- IrAs3 (space group Im-3), at 300 K: r²SCAN cutoff frequency for 50% of the phonon heat transport in 100 nm grains 82 cm⁻¹, cutoff frequency for 90% of the phonon heat transport in 100 nm grains 176 cm⁻¹
- Al₃MnSc₃Sn₂ (space group P6̄2m): r2SCAN + SOC Mn orbital magnetic moment (spin quantization axis along c) 0.010 μB, orbital moment per Mn atom (M ∥ a) 0.018 μB